{"compound": "trigonal Yb₂GdIn₃", "space_group": "P3̄m1, No. 164", "method": "AM05+U", "remark": "doubtful: it includes the strain energy of another functional's geometry", "excess enthalpy over a mechanical mixture of Pm3̄m YbIn and Pm3̄m GdIn [meV atom⁻¹]": 3.317}
{"compound": "MgScZr2", "space_group": "Pmm2", "system": "(110) surface, 7.7 Å film", "method": "r2SCAN", "vacuum work function [eV]": 3.88}
{"compound": "LaNi6Si4", "space_group": "P-6m2", "system": "neutral H interstitial, 33-atom cell", "method": "r2SCAN", "maximum host-atom displacement [Å]": 0.069}
{"compound": "tetragonal RbAuC₂(110)", "space_group": "P4/mmm, No. 123", "system": "15.8-Å-thick slab", "method": "mBEEF", "ionization energy [eV]": 5.03}
{"compound": "luzonite Cu₃AsS₄", "system": "Bi substituting for As, substituted fraction x = 1/4", "method": "HSE06", "average DOS within approximately ±0.4 eV of the Fermi level [states/eV per atom]": 0.145}
{"compound": "SrGe3", "space_group": "I4/mmm", "system": "Si substituting for Ge (site 2 of 2), 1 in 24", "method": "PET-OMAD-S (machine-learned potential)", "substitution energy [eV]": 0.19}
{"compound": "LaNi2SnP", "space_group": "P4/nmm", "system": "(100) surface, 8.5 Å film", "method": "HSEsol", "vacuum work function [eV]": 3.98}
{"compound": "Sr5Al6", "space_group": "P-6m2", "system": "neutral Sr vacancy (16-fold site), 33-atom cell", "method": "PBEsol", "average DOS within approximately ±0.4 eV of the Fermi level [states/eV per atom]": 0.660}
{"compound": "cubic KSbO₃ (potassium metaantimonate)", "space_group": "Fd3̄m, No. 227", "system": "As substituting for Sb, substituted fraction x = 1/8", "method": "r²SCAN+rVV10", "theoretical largest gap near EF [eV]": 1.671, "theoretical ε(lowest unoccupied) − ε(highest occupied) [eV]": 1.671}
{"compound": "Zr2TiNi", "space_group": "P4mm", "system": "(110) surface, 8.7 Å film", "method": "MACE-MPA-0 (machine-learned potential)", "surface formation energy [J m⁻²]": 1.48}
{"compound": "hexagonal Nb₂Co₃Sn", "space_group": "P6₃/mmc, No. 194", "method": "MACE-MPA-0 (machine-learned potential)", "remark": "without LO-TO splitting", "ω_max(Γ) [cm^-1]": 315}
{"compound": "triclinic AsNbO₄", "space_group": "P1̄, No. 2", "system": "two-dimensional crystal, 1 layer thick", "method": "HISS+SOC", "theoretical energy gap [eV]": 4.97}
{"compound": "trigonal CoNi₃Cu₂(0001)", "space_group": "P3̄m1, No. 164", "system": "12.2-Å-thick slab", "method": "PET-OMat-S (machine-learned potential)", "surface formation energy [J m⁻²]": 2.12}
{"compound": "rhombohedral Ge₂HfTiO₆", "space_group": "R3m, No. 160", "system": "neutral Ge vacancy (site 2 of 2), 40-atom simulation cell, with respect to the elemental phases", "method": "HSE06", "remark": "doubtful: it includes the strain energy of another functional's geometry", "formation energy E_f [eV]": 1.50}
{"compound": "monoclinic Zr₂TiRuN₄", "space_group": "P2₁/m, No. 11", "system": "neutral Zr vacancy (site 2 of 2), 32-atom simulation cell, with respect to the elemental phases", "method": "r2SCAN", "formation energy E_f [eV]": 3.44}
{"compound": "monoclinic CsTaSBr₄", "space_group": "C2, No. 5", "method": "PET-MAD-S 1.6 (machine-learned potential)", "volume per atom [Å³ per atom]": 32.9}
{"compound": "Co3Pd", "space_group": "I4/mmm", "method": "HSE06", "average DOS within approximately ±0.2 eV of the Fermi level [states/eV per atom]": 0.400, "spin polarization near EF [%]": -53.15, "largest local spin magnetic moment μ_spin [Bohr magnetons]": 2.175}
{"compound": "PbZn3S4", "space_group": "P-43m", "system": "Bi substituting for Pb, 1 in 4", "method": "HSE06", "theoretical largest gap near EF [eV]": 1.491, "theoretical ε(lowest unoccupied) − ε(highest occupied) [eV]": 0.000}
{"compound": "Hf2TaSe6", "space_group": "R-3", "method": "LDA", "average DOS within approximately ±0.4 eV of the Fermi level [states/eV per atom]": 0.395}
{"compound": "Li2SrSe2", "space_group": "P-3m1", "system": "(11-20) surface, 10.7 Å film", "method": "r2SCAN", "E_vac − E_CBM [eV]": 1.80}
{"compound": "Mo2GeSi3", "space_group": "P4mm", "method": "rev-vdW-DF2", "remark": "doubtful: it includes the strain energy of another functional's geometry", "heat of formation [eV atom⁻¹]": -0.37}
{"compound": "triclinic SrCuW₂O₈", "space_group": "P1̄, No. 2", "system": "La substituting for Sr, substituted fraction x = 1/4", "method": "r²SCAN+rVV10", "theoretical largest gap near EF [eV]": 1.434, "theoretical ε(lowest unoccupied) − ε(highest occupied) [eV]": 0.000}
{"compound": "Ti2ZnN", "space_group": "P63/mmc", "system": "Nb substituting for Ti, 1 in 16", "method": "r2SCAN", "substitution energy [eV]": 0.93}
{"compound": "La₂AgSn₂", "system": "thin (100)-oriented layer, slab thickness of about 8 Å, indexed in the ordered cell, La atoms nearest the surface replaced with Y", "method": "v2-sregTM", "theoretical energy gap [eV]": 0.00}
{"compound": "monoclinic Ag₂MnCr₂S₆", "space_group": "C2/m, No. 12", "method": "PBEsol", "remark": "without LO-TO splitting", "ω_max(Γ) [cm^-1]": 392}
{"compound": "triclinic Sr₂Ga₂TaNbO₁₀", "space_group": "P1̄, No. 2", "method": "DD-RSH-CAM", "onset energy of strong light absorption (abs. coeff. 10/μm) [eV]": 6.801, "589 nm reflectivity [%]": 9.194, "refractive index at 589 nm": 1.870, "imaginary part of the refractive index at 589 nm": 0.000, "refractive index at 193 nm": 2.423, "imaginary part of the refractive index at 193 nm": 0.009}
{"compound": "monoclinic CaAg₃Ga₃(010)", "space_group": "P2₁/m, No. 11", "system": "8.7-Å-thick slab", "method": "OFR2", "vacuum work function [eV]": 3.80}
{"compound": "monoclinic Ta₂NiSi₂", "space_group": "C2/m, No. 12", "method": "PBEsol", "volume per atom [Å³ per atom]": 13.8}
{"compound": "monoclinic Ti₅VC₃N₃", "space_group": "Pm, No. 6", "system": "neutral C vacancy (next to 5 Ti and 1 V), 24-atom simulation cell, with respect to the elemental phases", "method": "r2SCAN", "formation energy E_f [eV]": 1.18}
{"compound": "monoclinic MgCu₂SiSSe₃(010)", "space_group": "Cm, No. 8", "system": "7.9-Å-thick slab", "method": "PBEsol", "E_vac − E_CBM [eV]": 3.90}
{"compound": "tetragonal LiVO₂", "space_group": "I4₁/amd, No. 141", "method": "r²SCAN+D3(BJ)", "average DOS within approximately ±0.4 eV of the Fermi level [states/eV per atom]": 0.419, "largest local spin magnetic moment μ_spin [Bohr magnetons]": 1.546}
{"compound": "tetragonal V₄W₅", "space_group": "I4/mmm, No. 139", "system": "neutral vanadium antisite on the W site (14-fold site), periodic cell with 27 atoms", "method": "LDA", "average DOS within approximately ±0.4 eV of the Fermi level [states/eV per atom]": 0.895}